r2SCAN, static, by perturbation theory predicts that B7Ca9F2Li5O21 (P1) has a static SHG d_max (parallel polarizations) of 0.72 pm/V and a static Kurtz–Perry effective NLO coefficient dKP of 0.48 pm/V.

the static χ⁽²⁾, static, by perturbation theory predicts that H4N2Sr (I41/amd) has a static SHG d_max (parallel polarizations) of 0.00 pm/V and a static Kurtz–Perry effective NLO coefficient dKP of 0.00 pm/V.

the static χ⁽²⁾, static, by perturbation theory predicts that CaMgO6Ti2 (R-3) has a static SHG d_max (parallel polarizations) of 0.00 pm/V and a static Kurtz–Perry effective NLO coefficient dKP of 0.00 pm/V.

r2SCAN, static, by perturbation theory predicts that GaGeLi3O5 (Pna21) has a static SHG d_max (parallel polarizations) of 0.61 pm/V and a static Kurtz–Perry effective NLO coefficient dKP of 0.31 pm/V.

the static χ⁽²⁾, static, by perturbation theory predicts that BaBrF5Pb2 (P4/nmm) has a static SHG d_max (parallel polarizations) of 0.00 pm/V and a static Kurtz–Perry effective NLO coefficient dKP of 0.00 pm/V.

the static χ⁽²⁾, static, by perturbation theory gives Ag2Cs2S4Ti (P42/mcm) a static SHG d_max (parallel polarizations) of 0.00 pm/V and a static Kurtz–Perry effective NLO coefficient dKP of 0.00 pm/V.

r2SCAN, static, by perturbation theory gives MgP2Sr2 (Cmc21) a static SHG d_max (parallel polarizations) of 6.28 pm/V and a static Kurtz–Perry effective NLO coefficient dKP of 3.65 pm/V.

the static χ⁽²⁾, static, by perturbation theory gives As3In2K3 (Cmce) a static SHG d_max (parallel polarizations) of 0.00 pm/V and a static Kurtz–Perry effective NLO coefficient dKP of 0.00 pm/V.

the static χ⁽²⁾, static, by perturbation theory predicts that C2O10SY2 (C2/c) has a static SHG d_max (parallel polarizations) of 0.00 pm/V and a static Kurtz–Perry effective NLO coefficient dKP of 0.00 pm/V.

r2SCAN, static, by perturbation theory predicts that CsLiCdSe2 (I-4m2) has a static SHG d_max (parallel polarizations) of 5.38 pm/V and a static Kurtz–Perry effective NLO coefficient dKP of 3.94 pm/V.

r2SCAN, static, by perturbation theory gives BiLiO6Ti2 (R3) a static SHG d_max (parallel polarizations) of 27.71 pm/V and a static Kurtz–Perry effective NLO coefficient dKP of 16.73 pm/V.

the static χ⁽²⁾, static, by perturbation theory gives tetragonal spinel LiNbO4Zn a static SHG d_max (parallel polarizations) of 0.00 pm/V and a static Kurtz–Perry effective NLO coefficient dKP of 0.00 pm/V.

r2SCAN, static, by perturbation theory predicts that damaraite (ClHO3Pb3) has a static SHG d_max (parallel polarizations) of 4.66 pm/V and a static Kurtz–Perry effective NLO coefficient dKP of 1.92 pm/V.

the static χ⁽²⁾, static, by perturbation theory gives GeH2K3NO3 (P-1) a static SHG d_max (parallel polarizations) of 0.00 pm/V and a static Kurtz–Perry effective NLO coefficient dKP of 0.00 pm/V.